Computed values

LiCuZrTe3 (lithium copper zirconium telluride) (space group No. 62) / B3LYP / computed smallest direct gap 1.10 eV / bandgap calculated with spin–orbit coupling (SOC) 0.96 eV / theoretical density 5.12 g cm⁻³ / energy above the lowest-energy combination of other phases 29 meV per atom
CuAl2AsSe2 (space group No. 119) / hybrid DFT (HSE06) / computed smallest direct gap 1.83 eV